Simulation summary

Compound	Space group	System	Method	Calculated band gap [eV]
PbCd$_{2}$STe$_{2}$	Imm2	-	hybrid DFT (HSE06)	1.7
LaY3Hf4O14	R-3m	-1.5% biaxial strain in the (0001) plane	DFT (PBEsol)	3.4
Rb$_{2}$ZrI$_{3}$Br$_{3}$	R$\bar{3}$m	at 1 GPa	TASK	2.7
WMoS$_{3}$Se	-	2D sheet, +1% uniaxial strain in its plane, at right angles to a shortest lattice vector	HISS	2.2
Ti$_{2}$HfMoC$_{4}$	C2/m	on the lattice of Ti2VMoC4	hybrid DFT (HSE06)	0.0
C17Fe5NiO16	P-1	-	rVV10	1.6
Ir$_{3}$Co	C2/m	spins parallel	DFT-LDA	0.0
Ca$_{4}$Ti$_{3}$O$_{10}$	I4/mmm	-	hybrid DFT (HSE06)	3.4